First-principles data

Formula; Space group; System; Method; Remark; Result
Y₄AuAl₃; P4/mmm; (110) surface plane, 7.6-Å-thick slab; PBEsol; -; electronic density of states near the Fermi level (within about 0.2 eV) 0.996 states/eV per atom
RuIr₄; I4/m; (100) surface plane, 6.0-Å-thick slab; LDA; -; electronic density of states near the Fermi level (within about 0.2 eV) 1.426 states/eV per atom
CaRhNiSi2; I-4m2; -; r2SCAN; -; electronic density of states near the Fermi level (within about 0.2 eV) 0.544 states/eV per atom
YAu₃Ga₂; C2/m; (110) surface plane, 8.5-Å-thick slab; HSE06; -; electronic density of states near the Fermi level (within about 0.2 eV) 0.358 states/eV per atom
Mg4In3Ga; P4/mmm; (110) surface, 11.3 Å film; HSE12; doubtful; electronic density of states near the Fermi level (within about 0.2 eV) 0.426 states/eV per atom
Sr₂Ag₂Ge; C2/c; -; HSE06; -; electronic density of states near the Fermi level (within about 0.2 eV) 0.128 states/eV per atom
Hf3Pd2NiGaAl2; Amm2; (010) surface, 6.1 Å film; r2SCAN; -; electronic density of states near the Fermi level (within about 0.2 eV) 0.791 states/eV per atom
NbPd₂; -; slab cut parallel to the (110) plane, approximately 9 Å thick; HSE06; -; electronic density of states near the Fermi level (within about 0.2 eV) 0.506 states/eV per atom
SrCu₂As₂; -; slab cut parallel to the (100) plane, thickness ≈ 11 Å, indices referred to the ordered cell, Pd substituted for the outermost Cu; PBEsol; -; electronic density of states near the Fermi level (within about 0.2 eV) 0.421 states/eV per atom
RuB; I4₁md; -; PBEsol; -; "electronic density of states near the Fermi level (within about 0.2 eV) 0.645 states/eV per atom; average band velocity magnitude at EF 3.126 10⁵ m/s"
MgYPdAg; F-43m; -; PBEsol; -; "electronic density of states near the Fermi level (within about 0.2 eV) 0.628 states/eV per atom; average band velocity magnitude at EF 6.065 10⁵ m/s; Voigt–Reuss–Hill shear modulus 20.51 GPa; isotropic Young's modulus in the Voigt–Reuss–Hill (VRH) scheme 57.00 GPa; elastic modulus C11 113.2 GPa; elastic modulus C12 72.40 GPa"
Zr₂IrP; P2₁/m; (001) surface plane, 14.1-Å-thick slab; HSE06; -; electronic density of states near the Fermi level (within about 0.2 eV) 0.392 states/eV per atom
HfCu₄Zn₄; I4/mmm; (100) surface plane, 8.4-Å-thick slab; vdW-DF2; doubtful; electronic density of states near the Fermi level (within about 0.2 eV) 0.376 states/eV per atom
MgLa2Zn; P4/mmm; (110) surface, 8.0 Å film; vdW-DF-cx; doubtful; electronic density of states near the Fermi level (within about 0.2 eV) 1.087 states/eV per atom
WMo2ReSe8; Pm; sheet, 2 layers; r2SCAN+D3(BJ)-ATM; -; electronic density of states near the Fermi level (within about 0.2 eV) 0.416 states/eV per atom
Mg3ZnIn; C2/m; (100) surface, 10.0 Å film; HSE06; -; electronic density of states near the Fermi level (within about 0.2 eV) 0.308 states/eV per atom
MgRuCoGe; F-43m; (110) surface, 14.6 Å film; r2SCAN; -; electronic density of states near the Fermi level (within about 0.2 eV) 0.623 states/eV per atom
Ca₂Y₂Au₃; R-3m; (10-11) surface plane, 8.5-Å-thick slab; SCAN+rVV10; -; electronic density of states near the Fermi level (within about 0.2 eV) 0.661 states/eV per atom
SrCa₂Au₃; P4/mmm; (101) surface plane, 10.3-Å-thick slab; rev-vdW-DF2; -; electronic density of states near the Fermi level (within about 0.2 eV) 0.656 states/eV per atom
PdHg; P2₁3; (001) surface plane, 7.8-Å-thick slab; WC; -; electronic density of states near the Fermi level (within about 0.2 eV) 0.350 states/eV per atom
TiNbCN; I4₁md; (110) surface plane, 9.2-Å-thick slab; PBEsol; -; electronic density of states near the Fermi level (within about 0.2 eV) 0.306 states/eV per atom
Ca₃ZnAl₃Ge₂; P-62m; (10-10) surface plane, 6.0-Å-thick slab; r2SCAN; -; electronic density of states near the Fermi level (within about 0.2 eV) 0.829 states/eV per atom
Mo3VSe7Te; Cm; sheet, 2 layers; rVV10; -; electronic density of states near the Fermi level (within about 0.2 eV) 0.522 states/eV per atom
Mo₃Al₈; C2/m; (100) surface plane, 4.5-Å-thick slab; HSE06; -; electronic density of states near the Fermi level (within about 0.2 eV) 0.445 states/eV per atom